Calculated properties

HSE06 gives the AsBiCa2 (110) surface in P4/mmm (film 5.0 angstroms in thickness) a workfunction of 3.74 eV. EAM (force field) predicts that Fe4MoPt6W in I4/mmm has a Hill-averaged shear modulus G_H of 49.55 GPa, a Young's modulus E in the Hill approximation of 137.6 GPa, a max. Γ phonon freq. (computed cell) of 223.5 cm-1, a ΔH_mix relative to MoFe2Pt3 (P4/mmm) and WFe2Pt3 (P4/mmm) of 0.400 meV/atom, an isotropic Poisson ratio (VRH) of 0.388 and a longitudinal sound velocity v_l (polycrystalline) of 4.038 km/s.